Simulation summary

With RPBE//r²SCAN+rVV10, we obtain for the removal of one surface atom as ZrF4(g) on fluorinated m-ZrO2(001) (7.5 bridging F nm⁻²) after exchange of 3.7 O nm⁻² for 2 F apiece (surface area of 1.07 nm² per cell) (remark: not checked against measurements; an upper bound) a removal energy (at the easiest site found, with any ligands taken from the surface) of 1.28 eV.
Calculations on the removal of one surface atom as Ge(g) on initially bare Ge(100), with buckled dimers (p(2×2)), after adsorbing 0.8 S per nm² (1.28 nm² cell) with r²SCAN+rVV10 (remark: not checked against measurements; an upper bound) yield a removal energy (at the easiest site found, with any ligands taken from the surface) of 4.02 eV.
Calculations on the removal of one surface atom as SiF4(g) on F-terminated α-cristobalite SiO2(101) surface (4.9 F/nm²) after replacement of 1.8 O atoms per nm² with 2 F each (surface area of 1.63 nm² per cell) with HSE06//r²SCAN+rVV10 (remark: not checked against measurements; an upper bound) yield a removal energy (at the easiest site found, with any ligands taken from the surface) of 1.78 eV.
With r²SCAN+rVV10, we obtain for the removal of one surface atom as AlO(g) on O-covered RuAl(110) at a coverage of 4.0 O atoms/nm², starting from the clean surface (surface area of 1.00 nm² per cell) (remark: not checked against measurements; a rebuilt layer, which a real surface needn't reach; an upper bound; r2SCAN+rVV10's magnetism here may be an artefact) a removal energy (at the easiest site found, with any ligands taken from the surface) of 8.28 eV.
Calculations on the removal of one surface atom as RhCl2(g) on rhodium (111) surface, bare before adsorption, with 16.1 × 10¹⁴ Cl atoms/cm² adsorbed (surface area of 0.75 nm² per cell) with rev-vdW-DF2//r²SCAN+rVV10 (remark: not checked against measurements; a rebuilt layer, which a real surface needn't reach; an upper bound; r2SCAN+rVV10's magnetism here may be an artefact) yield a removal energy (at the easiest site found, with any ligands taken from the surface) of 3.11 eV.
Calculations on the removal of one surface atom as AgBr(g) on initially bare Ag(111), after adsorbing 13.9 Br per nm² (0.86 nm² cell) with RPBE//r²SCAN+rVV10 (remark: not checked against measurements; a rebuilt layer, which a real surface needn't reach; an upper bound) yield a removal energy (at the easiest site found, with any ligands taken from the surface) of 1.11 eV.
Calculations on the removal of one surface atom as NH3(g) on (0001)-oriented AlN with OH (θ = 0.75) and H2O (θ = 0.25) preadsorbed on separate top Al atoms, plus HCl adsorbed at an areal density of 8.0 × 10¹⁴ cm⁻² (surface area of 1.00 nm² per cell) with r²SCAN+rVV10 (remark: not checked against measurements; a rebuilt layer, which a real surface needn't reach; an upper bound; the polar slab has an unscreened field; the starting surface has a lower form) yield a removal energy (at the easiest site found, with any ligands taken from the surface) of 1.50 eV.
With RPBE//r²SCAN+rVV10, we obtain for the removal of one surface atom as H2O(g) on originally bare (010) face of alpha-MoO3 after uptake of 5.4 HCl molecules per square nanometer (surface area of 1.29 nm² per cell) (remark: not checked against measurements; a rebuilt layer, which a real surface needn't reach; an upper bound; the slab may be too thin) a removal energy (at the easiest site found, with any ligands taken from the surface) of 3.35 eV.
With HSE06//r²SCAN+rVV10, we obtain for the removal of one surface atom as SiCl3(g) on 4H-SiC(0001) with one H on each top Si atom, after adsorbing 6.1 HCl per nm² (surface area of 0.98 nm² per cell) (remark: not checked against measurements; a rebuilt layer, which a real surface needn't reach; an upper bound; on the hexagonally stacked one of this polytype's two terraces) a removal energy (at the easiest site found, with any ligands taken from the surface) of 3.26 eV.
With rev-vdW-DF2//r²SCAN+rVV10, we obtain for the removal of one surface atom as Ta(g) on initially bare Ta(110), after adsorbing 3.3 Cl per nm² (0.92 nm² cell) (remark: not checked against measurements; an upper bound) a removal energy (at the easiest site found, with any ligands taken from the surface) of 9.83 eV.
With RPBE//r²SCAN+rVV10, we obtain for the removal of one surface atom as H2O(g) on SrTiO3(001) (tetragonal, TiO2-terminated), bare before adsorption of 14.9 HCl per nm² (surface area of 1.21 nm² per cell) (remark: not checked against measurements; a rebuilt layer, which a real surface needn't reach; an upper bound) a removal energy (at the easiest site found, with any ligands taken from the surface) of 0.12 eV.
With HSE06//r²SCAN+rVV10, we obtain for the removal of one surface atom as TiCl4(g) on originally unterminated anatase TiO2(001) in which 7.0 oxygen atoms per nm² have each been exchanged for 2 chlorine (surface area of 1.28 nm² per cell) (remark: not checked against measurements; a rebuilt layer, which a real surface needn't reach; an upper bound; the starting surface has a lower form) a removal energy (at the easiest site found, with any ligands taken from the surface) of 1.59 eV.
Calculations on the removal of one surface atom as NH3(g) on β-Si3N4(10-10) with 13.6 × 10¹⁴ H atoms/cm² adsorbed on the previously clean surface (surface area of 1.32 nm² per cell) with HSE06//r²SCAN+rVV10 (remark: not checked against measurements; a rebuilt layer, which a real surface needn't reach; an upper bound) yield a removal energy (at the easiest site found, with any ligands taken from the surface) of 0.21 eV.
With HSE06//r²SCAN+rVV10, we obtain for the removal of one surface atom as SiCl(g) on silicon (111) surface, initially bare with a (2×2) adatom and rest-atom structure, with 2.6 × 10¹⁴ Cl atoms/cm² adsorbed (surface area of 1.53 nm² per cell) (remark: not checked against measurements; a rebuilt layer, which a real surface needn't reach; an upper bound) a removal energy (at the easiest site found, with any ligands taken from the surface) of 4.53 eV.
Calculations on the removal of one surface atom as Mo(g) on molybdenum (211) surface, bare before adsorption, with 1.0 × 10¹⁴ N atoms/cm² adsorbed (surface area of 0.97 nm² per cell) with RPBE//r²SCAN+rVV10 (remark: not checked against measurements; an upper bound; its electronic state is in doubt; r2SCAN+rVV10's magnetism here may be an artefact) yield a removal energy (at the easiest site found, with any ligands taken from the surface) of 6.65 eV.
Calculations on the removal of one surface atom as In(g) on Cl-covered In0.5Ga0.5As(110) at a coverage of 16.5 Cl atoms/nm², starting from the clean surface (surface area of 1.46 nm² per cell) with HSE06//r²SCAN+rVV10 (remark: not checked against measurements; a rebuilt layer, which a real surface needn't reach; an upper bound; the alloy is an ordered stand-in) yield a removal energy (at the easiest site found, with any ligands taken from the surface) of 4.09 eV.
With HSE06//r²SCAN+rVV10, we obtain for the removal of one surface atom as GaF3(g) on GaN(0001) with three F for every four top Ga atoms, after adsorption of 5.7 HF per nm² (surface area of 1.05 nm² per cell) (remark: not checked against measurements; a rebuilt layer, which a real surface needn't reach; an upper bound; the polar slab has an unscreened field) a removal energy (at the easiest site found, with any ligands taken from the surface) of 3.02 eV.
With r²SCAN+rVV10, we obtain for the removal of one surface atom as SiS(g) on rearranged form of bare C54-TiSi2(001), after adsorbing 0.6 S per nm² (1.57 nm² cell) (remark: not checked against measurements; a rebuilt layer, which a real surface needn't reach; an upper bound) a removal energy (at the easiest site found, with any ligands taken from the surface) of 4.59 eV.
Calculations on the removal of one surface atom as AlF3(g) on originally bare (0001) face of alpha-Al2O3 after uptake of 7.3 HF molecules per square nanometer (surface area of 1.37 nm² per cell) with HSE06//r²SCAN+rVV10 (remark: not checked against measurements; a rebuilt layer, which a real surface needn't reach; an upper bound) yield a removal energy (at the easiest site found, with any ligands taken from the surface) of 3.44 eV.
Calculations on the removal of one surface atom as LaBr3(g) on initially clean hexagonal La2O3(0001) slab in which 1.7 O nm⁻² have each been replaced by 2 Br (surface area of 1.20 nm² per cell) with r²SCAN+rVV10 (remark: not checked against measurements; an upper bound) yield a removal energy (at the easiest site found, with any ligands taken from the surface) of 6.76 eV.
With rev-vdW-DF2//r²SCAN+rVV10, we obtain for the removal of one surface atom as NbH(g) on H-covered NbN(100) at a coverage of 5.2 H atoms/nm², starting from the clean surface (surface area of 0.78 nm² per cell) (remark: not checked against measurements; a rebuilt layer, which a real surface needn't reach; an upper bound) a removal energy (at the easiest site found, with any ligands taken from the surface) of 8.46 eV.
With HSE06//r²SCAN+rVV10, we obtain for the removal of one surface atom as H2O(g) on initially bare rutile SnO2(110), after adsorbing 4.7 HF per nm² (1.29 nm² cell) (remark: not checked against measurements; an upper bound; sensitive to the slab's thickness) a removal energy (at the easiest site found, with any ligands taken from the surface) of 2.96 eV.
Calculations on the removal of one surface atom as Zr(g) on initially bare ZrN(100) with 1.2 N per nm² removed and 2 O put in place of each (surface area of 0.84 nm² per cell) with rev-vdW-DF2//r²SCAN+rVV10 (remark: not checked against measurements; an upper bound) yield a removal energy (at the easiest site found, with any ligands taken from the surface) of 8.80 eV.
With rev-vdW-DF2//r²SCAN+rVV10, we obtain for the removal of one surface atom as Ir(g) on iridium (100) surface, bare before adsorption, with 0.9 × 10¹⁴ F atoms/cm² adsorbed (surface area of 1.18 nm² per cell) (remark: not checked against measurements; an upper bound) a removal energy (at the easiest site found, with any ligands taken from the surface) of 8.27 eV.